Calculated properties

Crystal & Symmetry & System & Method & Remark & Surface energy [J/m2] & experiment \\
\hline
Ti2Mo2CN3 (100) & Imm2 & 5.7 Å thick film & PBEsol & - & 2.63 & - \\
byströmite (magnesium antimonate) & - & (100) slab, 9.5 Å thick film & r2SCAN & - & 1.51 & - \\
rutile (titania) & - & (110) slab, 6.4 Å thick film & LDA & - & 0.65 & TiO2 (rutile, P42/mnm): mean surface energy = 2.2 J/m² (surface enthalpy) \\
HfTi & C2 & (100) surface, 10.5 Å film & PBEsol & - & 2.21 & - \\
hafnium titanate (100) & I-4m2 & 5.9 Å thick film & PET-OMat-S (machine-learned potential) & - & 0.76 & - \\
beta-cristobalite SiO2 & I-42d & (110) surface, 10.7 Å film & r2SCAN & doubtful: it includes the strain energy of another functional's geometry & 2.14 & SiO2 (amorphous): mean surface energy = 0.26 J/m² (siloxane (Si-O-Si) surface) \\
SiGeN2O & P21 & (100) surface, 19.3 Å film & PBE & - & 1.58 & - \\
CuYOS & R3m & (11-20) surface, 5.7 Å film & WC & doubtful: it includes the strain energy of another functional's geometry & 0.97 & - \\
MnCoAs & Pmm2 & (100) surface, 5.3 Å film & LDA & doubtful: it includes the strain energy of another functional's geometry & 2.03 & - \\
MgCd2ZnTe4 (010) & Cm & 11.5 Å thick film & PBE & - & 0.22 & - \\
InAl6 & C2/m & (100) surface, 9.4 Å film & PET-OMAD-S (machine-learned potential) & - & 0.86 & - \\
indium (001) & Cmce & 10.1 Å thick film & LDA & doubtful: it includes the strain energy of another functional's geometry & 0.52 & In (I4/mmm): mean surface energy = 0.63 J/m² (generally measured just below melting point) \\